Simulation summary

Q: What does rev-vdW-DF2 give for SeSnTe [P6<sub>3</sub>mc] (remark: without LO-TO splitting)?
A: The highest zone-center phonon frequency is 150 cm⁻¹.

Q: What does PBEsol give for a free-standing 2D crystal of zirconium ditelluride (biaxially strained in plane by -0.75%) (remark: without LO-TO splitting)?
A: The highest zone-center phonon frequency is 220 cm⁻¹.

Q: What does PBE give for BC<sub>2</sub>N [Pmm2] (uniaxial strain ε = +1.5% along [010]) (remark: without LO-TO splitting)?
A: The highest zone-center phonon frequency is 1216 cm⁻¹.

Q: What does PBEsol+D4 give for hexagonal sodium antimonide (remark: without LO-TO splitting)?
A: The highest zone-center phonon frequency is 202 cm⁻¹.

Q: What does PET-MAD-S 1.6 (machine-learned potential) give for Pb<sub>3</sub>SSe<sub>2</sub> [P-3m1] (remark: without LO-TO splitting)?
A: The highest zone-center phonon frequency is 195 cm⁻¹.

Q: What does SevenNet-l3i5 (machine-learned potential) give for CrMnSTe [P3m1] (remark: without LO-TO splitting)?
A: The highest zone-center phonon frequency is 283 cm⁻¹.

Task: estimate the PBE+D3 result for HgMgTe<sub>3</sub>Zn [P3m1] (remark: without LO-TO splitting).
Answer: highest zone-center phonon frequency 269 cm⁻¹

Q: What does LDA give for titanium aluminide [P-6m2] (+2% biaxial strain in (0001), no Poisson relaxation) (remark: without LO-TO splitting)?
A: The highest zone-center phonon frequency is 336 cm⁻¹.